Si (Fd-3m), Ni on Si's site at the 30° Shockley partial, Burgers vector 1/6⟨112⟩, line along ⟨110⟩, glide plane (111), core structure: glide set, with its core atoms paired along the line, one defect per 15.4 Å of line
functional: HSE06 on r2SCAN geometries
remark: not checked against measurements
bulk defect level (-1/-2) above Ev: 1.09 eV

the reaction CCCCC* → CCCC* + C* on Ir(211)
functional: RPBE//rev-vdW-DF2
activation energy from the adsorbed reactant: 1.46 eV